{"formula": "orthorhombic Ba2SeTe(010) surface", "sg": "Pmmn, No. 59", "case": "thickness t = 10.2 Å", "xc": "SCAN+rVV10", "valence band maximum below the vacuum level [eV]": 4.36}
{"formula": "orthorhombic Cu2GeSe3(100) surface", "sg": "Cmc21, No. 36", "case": "thickness t = 11.7 Å", "xc": "PBEsol+D3(BJ)", "valence band maximum below the vacuum level [eV]": 4.84}
{"formula": "trigonal K2SiH6(11-20) surface", "sg": "P-3m1, No. 164", "case": "thickness t = 10.6 Å", "xc": "DFT-HSE06", "valence band maximum below the vacuum level [eV]": 4.39}
{"formula": "monoclinic SrLaO4 (strontium lanthanum oxide)", "sg": "Cm, No. 8", "case": "(010)-oriented surface, thickness t = 8.1 Å", "xc": "HISS", "valence band maximum below the vacuum level [eV]": 5.38}
{"formula": "monoclinic YAgS2 (yttrium silver sulfide)", "sg": "C2/m, No. 12", "case": "(100)-oriented surface, thickness t = 13.0 Å", "xc": "TASK", "valence band maximum below the vacuum level [eV]": 4.85}
{"formula": "LaBrI2", "case": "sheet", "xc": "DFT-r2SCAN", "valence band maximum below the vacuum level [eV]": 6.58}
{"formula": "trigonal InAl3As2Sb2(11-20) surface", "sg": "P3m1, No. 156", "case": "thickness t = 6.4 Å", "xc": "DFT-HSE06", "valence band maximum below the vacuum level [eV]": 5.44}
{"formula": "Sb2Te3", "sg": "P-3m1", "case": "sheet, 1 layer", "xc": "r2SCAN+D4", "valence band maximum below the vacuum level [eV]": 5.07}
{"formula": "NaAcTe2 (sodium actinium telluride)", "case": "(11-20)-cut slab, around 9 Å thick, {110} surface in the parent cubic setting, substitutional Bi on the outermost Ac sites", "xc": "DFT-HSE06", "valence band maximum below the vacuum level [eV]": 5.51}
{"formula": "monoclinic Pd2GeO6", "sg": "C2/m, No. 12", "case": "2D form, 3-layer", "xc": "HSEsol", "valence band maximum below the vacuum level [eV]": 9.30}
{"formula": "tetragonal SrB2C2(100) surface", "sg": "P4/mbm, No. 127", "case": "thickness t = 8.1 Å", "xc": "DFT-PBEsol", "valence band maximum below the vacuum level [eV]": 4.25}
{"formula": "Te2As2Se", "case": "scandium atom occupying a tellurium lattice site (Sc_Te) in a sheet, 1-in-24 replacement", "xc": "DFT-HSE06", "remark": "doubtful", "valence band maximum below the vacuum level [eV]": 5.12}
{"formula": "YWN3", "sg": "Cmcm", "case": "(001) surface, 12.0 Å film", "xc": "r2SCAN+rVV10+SOC", "valence band maximum below the vacuum level [eV]": 6.65}
{"formula": "SnAs (tin arsenide)", "case": "2D form", "xc": "mBEEF", "valence band maximum below the vacuum level [eV]": 5.78}
{"formula": "trigonal MgZn3SSe3(11-20) surface", "sg": "P3m1, No. 156", "case": "thickness t = 9.9 Å", "xc": "DFT-HSE06", "valence band maximum below the vacuum level [eV]": 6.55}
{"formula": "monoclinic K2MgGeS4(100) surface", "sg": "C2, No. 5", "case": "thickness t = 3.5 Å", "xc": "r2SCAN+D3(BJ)", "valence band maximum below the vacuum level [eV]": 5.81}
{"formula": "monoclinic Sc2V2O7 (scandium vanadium oxide)", "sg": "C2/m, No. 12", "case": "(010)-oriented surface, thickness t = 8.9 Å", "xc": "DFT-r2SCAN", "valence band maximum below the vacuum level [eV]": 3.63}
{"formula": "GeTe", "sg": "P4/m", "case": "(100) surface, 11.1 Å film", "xc": "DFT-r2SCAN", "valence band maximum below the vacuum level [eV]": 4.65}
{"formula": "monoclinic GaAl2N3 (gallium aluminum nitride)", "sg": "Cc, No. 9", "case": "(010)-oriented surface, thickness t = 9.4 Å", "xc": "DFT-r2SCAN", "valence band maximum below the vacuum level [eV]": 5.91}
{"formula": "ZrS2", "case": "(001) film, about 13 Å thick", "xc": "TASK", "valence band maximum below the vacuum level [eV]": 6.05}
{"formula": "cubic Si(110) surface", "sg": "Ia-3, No. 206", "case": "9.3-Å-thick slab passivated with hydrogen", "xc": "DFT-r2SCAN", "valence band maximum below the vacuum level [eV]": 4.63}
{"formula": "trigonal MgSc2SnO6 (magnesium scandium tin oxide)", "sg": "P-3m1, No. 164", "case": "(10-10)-oriented surface, thickness t = 8.7 Å", "xc": "DFT-HSE06", "valence band maximum below the vacuum level [eV]": 6.27}
{"formula": "tetragonal Cs2PdI2Cl4(100) surface", "sg": "I4/mmm, No. 139", "case": "thickness t = 4.0 Å", "xc": "DFT-r2SCAN", "valence band maximum below the vacuum level [eV]": 6.41}
{"formula": "Ba2MgB2S6", "sg": "C2/m", "case": "(100) surface, 14.9 Å film", "xc": "DFT-r2SCAN", "valence band maximum below the vacuum level [eV]": 4.39}